Simulation summary

Formula  Space group  Case  Functional  Result
HfNbTi₂O₈  Cm, no. 8  -0.75% biaxial strain in the (001) plane  PBE  energy difference ΔE with respect to the unstrained lattice 1.535 meV/atom; mean in-plane normal stress in the tension-positive convention -2.441 GPa
stannic sulfide (SnS₂)  I4̄2d, no. 122  +2.4% biaxial strain in the (001) plane, other dimensions held  WC  energy difference ΔE with respect to the unstrained lattice 1.441 meV/atom; mean in-plane normal stress in the tension-positive convention 0.444 GPa
CuAu-ordered AlGaAs2  P-4m2  +1.5% biaxial strain in the (110) plane  SevenNet-0+D3(BJ) (machine-learned potential)  energy difference ΔE with respect to the unstrained lattice 2.951 meV/atom; mean in-plane normal stress in the tension-positive convention 1.366 GPa
Na2SiO3  Cmc21  -1% biaxial strain in the (010) plane  PET-OMAD-S (machine-learned potential)  energy difference ΔE with respect to the unstrained lattice 0.842 meV/atom; mean in-plane normal stress in the tension-positive convention -1.059 GPa
Na2TaNbO6  Fm-3m  +2% uniaxial strain along [110], other dimensions held  MACE-MPA-0 (machine-learned potential)  energy difference ΔE with respect to the unstrained lattice 4.749 meV/atom; uniaxial tensile stress (negative in compression) 5.870 GPa
ordered CdSe₀.₅Te₀.₅  P3m1, no. 156  +3% biaxial strain in the (0001) plane, other dimensions held  PBE+D3  energy difference ΔE with respect to the unstrained lattice 14.93 meV/atom; mean in-plane normal stress in the tension-positive convention 2.564 GPa
rutile MgF2  P42/mnm  -1% biaxial strain in the (001) plane  PBEsol  energy difference ΔE with respect to the unstrained lattice 1.690 meV/atom; mean in-plane normal stress in the tension-positive convention -1.942 GPa
HfNbC2  P4/mmm  -0.8% biaxial strain in the (100) plane  PET-MAD-S 1.6 (machine-learned potential)  energy difference ΔE with respect to the unstrained lattice 2.599 meV/atom; mean in-plane normal stress in the tension-positive convention -4.508 GPa
WMoSe2Te2  P3m1  -0.8% uniaxial strain along [1-100]  PBE+D3(BJ)  energy difference ΔE with respect to the unstrained lattice 0.708 meV/atom; uniaxial tensile stress (negative in compression) -1.295 GPa
sphalerite (zinc monosulfide)  -  +1% uniaxial strain along [111]  revPBE+D3(BJ)  energy difference ΔE with respect to the unstrained lattice 0.770 meV/atom; uniaxial tensile stress (negative in compression) 1.295 GPa
W₂V₂S₅Te₃  Cm, no. 8  -2.4% biaxial strain in the (100) plane  r2SCAN+D3(BJ)  energy difference ΔE with respect to the unstrained lattice 15.89 meV/atom; mean in-plane normal stress in the tension-positive convention -4.924 GPa
y-YPS  -  +1% uniaxial strain along [100]  PET-OMat-S (machine-learned potential)  energy difference ΔE with respect to the unstrained lattice 0.463 meV/atom; uniaxial tensile stress (negative in compression) 1.148 GPa
Bi₂Sb₂S₃Te₃  R3m, no. 160  +2% biaxial strain in the (001) plane  LDA  energy difference ΔE with respect to the unstrained lattice 6.082 meV/atom; mean in-plane normal stress in the tension-positive convention 1.718 GPa
Cs4NaLiSb2Cl12  I4/mmm  -2% uniaxial strain along [001]  PET-OMat-S+D3(BJ) (machine-learned potential)  energy difference ΔE with respect to the unstrained lattice 1.966 meV/atom; uniaxial tensile stress (negative in compression) -1.062 GPa
ordered In₀.₅Al₀.₅N  Cm, no. 8  +3.6% uniaxial strain along [010], other dimensions held  PET-OMAD-S+D3(BJ) (machine-learned potential)  energy difference ΔE with respect to the unstrained lattice 13.36 meV/atom; uniaxial tensile stress (negative in compression) 9.193 GPa
germanium (Ge)  P4₃2₁2, no. 96  +0.75% uniaxial strain along [110]  MACE-MPA-0 (machine-learned potential)  energy difference ΔE with respect to the unstrained lattice 0.327 meV/atom; uniaxial tensile stress (negative in compression) 0.648 GPa